Computed values

compound & case & functional & remark & ¹⁷O quadrupole coupling C_Q (eQV_zz/h) [MHz] & quadrupolar asymmetry \\
\hline
amorphous InGaZnO4 & O atom (bonded to 1 In, 1 Ga and 2 Zn; 3.30 Å from the defect) at an O vacancy (charge +2; the missing O was bonded to 3 In and 1 Ga; nearest metals In at 2.2 Å, Ga at 2.4 Å, In at 2.4 Å, In at 2.6 Å and Ga at 3.4 Å) & DFT (r2SCAN) & such values missed their lab check; a learned potential made the glass & -3.37 & 0.69 \\